Simulation summary

InGaZnO4 in the amorphous phase, Zn atom (bonded to 4 O; to 5 O without the defect; 2.16 Å from the defect) at an O vacancy (charge 0; the missing O was bonded to 1 In, 2 Ga and 1 Zn; nearest metals Ga at 1.5 Å, Ga at 1.7 Å, Zn at 2.2 Å, In at 2.4 Å and Ga at 3.5 Å); r2SCAN meta-GGA (remark: such values missed their lab check; a learned potential made the glass); ⁶⁷Zn NQCC (C_Q): 32.2 MHz; EFG tensor asymmetry: 0.07